First-principles data

Within r2SCAN meta-GGA, silicon in an interstitial position in indium gallium zinc oxide (ZnInGaO₄) [No. 160] (remark: the spin is unsure; a lower state may be missing; the guest may have taken a host atom's site; this charge state isn't settled) is found to have a local magnetic moment on the Si atom in charge state +3, within its PAW sphere of 0.00 μB.